DFT results

Calculations on the gas-phase reaction Si(NHEt)(NMe2)3 → SiH(NMe2)3 + HN=CHMe with CCSD(T)//PBE0-D3(BJ) (remark: not checked against measurements) yield an enthalpy of reaction at 298 K of 156.1 kJ mol⁻¹.
With ωB97X-D3(BJ), we obtain for gaseous SbOBr2⁺ (singlet, rearranged, cation of: dibromooxoantimony) a Sb–O distance of 1.976 Å and a shortest Sb–Br interatomic distance of 2.385 Å.
With ωB97M-V with measured sublimation enthalpies and rev-vdW-DF2's formation energy of the solid, we obtain for the reaction Ru(chd)(CO)3(g) + 6 Al(C2H5)3(g) → RuAl6(s) + C6H6(g) + 9 C2H4(g) + 9 C2H6(g) + 3 CO(g) + H2(g) (chd: 1,3-cyclohexadiene) (remark: this method missed its lab check) a ΔH_rxn(298 K) of 0.72 eV.
Calculations on an O atom (neighbours Ga at 1.87 Å (which has 4 O), Ga at 1.88 Å (3 O), In at 2.15 Å (5 O); 3.97 Å from the defect) at an O vacancy holding one H (charge 0; as H on metal; the missing O was bonded to 3 In and 1 Ga; nearest metals In at 2.1 Å, In at 2.4 Å, Ga at 2.6 Å, In at 3.0 Å and In at 3.0 Å) in amorphous indium gallium zinc oxide with an atomic ratio of In:Ga:Zn = 4:1:1 with LAK on r2SCAN geometries (remark: not checked against measurements; a learned potential made the glass; this form is never the stable one in HSE06) yield a ¹⁷O isotropic hyperfine coupling constant of -47.5 MHz, a smallest-magnitude principal component of the oxygen-17 hyperfine interaction of -36.7 MHz, a principal value of A(¹⁷O) with the second-largest magnitude of -37.0 MHz and a principal value of A(¹⁷O) with the largest magnitude of -68.9 MHz.
Calculations on the reaction Si2H6* → 2 SiH3* on Si-terminated tetragonal MoSi2(112) precovered with 7.3 O per nm² (1.24 nm² cell) with r2SCAN+rVV10//rev-vdW-DF2 (remark: the same calculation in rev-vdW-DF2 missed its lab check on clean surfaces' barriers; the layer has a lower arrangement that the search missed; the surface itself rearranges; counts from the reactant's rearranged layer; may include a further rebuilding of the surface; any barrier to entering the layer is left out; DFT didn't follow the whole path) yield a TS energy vs. gas-phase reactant of -0.02 eV.
Calculations on NF3 on unpassivated, bare Cu(111) (coverage 1.14 per nm², reacted: split into NF (on Cu) and 2 × F (on Cu), 2 F-N bonds opened) with vdW-DF2 (remark: the same calculation in r2SCAN+rVV10 missed its lab check; other products may be lower) yield a reactive adsorption energy E_ads vs. gas-phase adsorbate (more negative = stronger binding) of -4.40 eV.
Calculations on an O atom (bonded to 3 Ga at 1.88 to 1.94 Å) in a-InGaZnO4 (defect-free, quenched sample 7) with LAK on r2SCAN geometries (remark: such values missed their lab check; a learned potential made the glass) yield a ¹⁷O quadrupolar coupling constant C_Q of 5.80 MHz.
With CCSD(T)//ωB97X-D3(BJ), we obtain for the gas-phase dissociative electron attachment e⁻ + HfCl(OMe)2 → HfCl(OMe) + OCH3⁻ (remark: not checked against measurements; the spin-orbit correction may lower a closed shell slightly too much) a reaction threshold energy from thermochemistry at 0 K of 3.45 eV.
With ωB97M-V//PBE0-D3(BJ), we obtain for the gas-phase reaction YCl3(AsH3) → YCl3 + AsH3 (remark: not checked against measurements) a BDE_298 of 68.4 kJ mol⁻¹, a reaction free energy at 298 K and 1 bar of 30 kJ mol⁻¹, a reaction free energy at 500 K and 1 bar of 1 kJ mol⁻¹ and a reaction free energy at 700 K and 1 bar of -27 kJ mol⁻¹.
Calculations on substitutional Sc on one Si site 6.1 Å below the Si-terminated CoSi2(111) surface with rev-vdW-DF2 (remark: this method missed its lab check on pure metals; the thin clean slab is slightly more stable with its upper planes slid) yield a substitution energy E_sub (Sc on the Si site, elemental solid reference states) of 0.27 eV.
Calculations on water attack on Ge(OH)3-H with Ge–H bond rupture in aqueous media (3 further explicit waters, in pure water, associative path) with r2SCAN-D4/SMD//B3LYP-D4 (remark: this method missed its lab check; ωB97M-V's barriers for Ge and SiGe are far above those from measured etch rates) yield a Gibbs free energy of activation ΔG‡ at 25 °C for the greatest climb from the reactants or any previously reached minimum of 116.0 kJ mol⁻¹ and a log10 of the Eyring rate constant per bond (s⁻¹) in pure water at 25 °C of -7.5.
Calculations on an O atom (bonded to 2 In and 1 Ga; 2.47 Å from the defect) at an O vacancy (charge +2; the missing O was bonded to 3 In and 1 Ga; nearest metals In at 2.1 Å, In at 2.5 Å, In at 2.5 Å, Ga at 2.8 Å and Ga at 3.7 Å) in amorphous indium gallium zinc oxide with an atomic ratio of In:Ga:Zn = 3:2:1 with HSE06 on r2SCAN geometries (remark: such values missed their lab check; a learned potential made the glass) yield a ¹⁷O quadrupolar coupling constant C_Q of 6.08 MHz.